{"compound": "ZnY2", "space_group": "P4/mmm, tetragonal", "method": "HSEsol+SOC", "near-Fermi-level density of states (DOS, window half-width ≈ 0.2 eV) [states/eV per atom]": 0.908}
{"compound": "AgRhTe2", "space_group": "R-3m, rhombohedral", "method": "r²SCAN", "near-Fermi-level density of states (DOS, window half-width ≈ 0.2 eV) [states/eV per atom]": 0.135, "VRH shear modulus G [GPa]": 15.10, "isotropic Young's modulus in the Voigt–Reuss–Hill (VRH) scheme [GPa]": 42.10, "elastic tensor component C11 [GPa]": 90.33, "elastic tensor component C12 [GPa]": 39.88, "elastic tensor component C13 [GPa]": 46.21}
{"compound": "HfNi5", "space_group": "Cmmm, orthorhombic", "system": "-1.5% biaxial strain parallel to (100)", "method": "rev-vdW-DF2", "remark": "doubtful: the average over energy may be far from the value at the Fermi level itself, and can even change the other way", "near-Fermi-level density of states (DOS, window half-width ≈ 0.2 eV) [states/eV per atom]": 0.964}
{"compound": "MoAl", "space_group": "Fd-3m, cubic", "method": "r²SCAN", "near-Fermi-level density of states (DOS, window half-width ≈ 0.2 eV) [states/eV per atom]": 0.250, "VRH shear modulus G [GPa]": 65.35, "isotropic Young's modulus in the Voigt–Reuss–Hill (VRH) scheme [GPa]": 176.5, "elastic tensor component C11 [GPa]": 232.9, "elastic tensor component C12 [GPa]": 179.1, "elastic tensor component C44 [GPa]": 116.6}
{"compound": "ordered Sn1.5Ge1.5Pb2", "space_group": "R3m, rhombohedral", "method": "LDA+SOC", "near-Fermi-level density of states (DOS, window half-width ≈ 0.2 eV) [states/eV per atom]": 0.176}
{"compound": "Li3Zn", "space_group": "P-6m2, hexagonal", "method": "optB86b-vdW", "near-Fermi-level density of states (DOS, window half-width ≈ 0.2 eV) [states/eV per atom]": 0.381, "mean Fermi velocity ⟨vF⟩ [10⁵ m/s]": 7.999}
{"compound": "W2Nb2CN3", "space_group": "Amm2, orthorhombic", "method": "optB88-vdW", "near-Fermi-level density of states (DOS, window half-width ≈ 0.2 eV) [states/eV per atom]": 0.278}
{"compound": "PtCu5", "space_group": "P-62m", "method": "v2-sregTM", "near-Fermi-level density of states (DOS, window half-width ≈ 0.2 eV) [states/eV per atom]": 0.358}
{"compound": "Ir2CoNi", "space_group": "I-4m2, tetragonal", "method": "PBEsol+SOC", "near-Fermi-level density of states (DOS, window half-width ≈ 0.2 eV) [states/eV per atom]": 1.293}
{"compound": "YPd", "space_group": "Cmcm, orthorhombic", "method": "r²SCAN", "near-Fermi-level density of states (DOS, window half-width ≈ 0.2 eV) [states/eV per atom]": 0.645, "mean Fermi velocity ⟨vF⟩ [10⁵ m/s]": 4.812}
{"compound": "YRh2Sn", "space_group": "I4/mmm, tetragonal", "method": "HSE06", "near-Fermi-level density of states (DOS, window half-width ≈ 0.2 eV) [states/eV per atom]": 0.257, "mean Fermi velocity ⟨vF⟩ [10⁵ m/s]": 7.712}
{"compound": "ordered Lu2TiMg0.5Zn0.5N", "space_group": "I4/mmm, tetragonal", "method": "HSE06", "near-Fermi-level density of states (DOS, window half-width ≈ 0.2 eV) [states/eV per atom]": 0.629}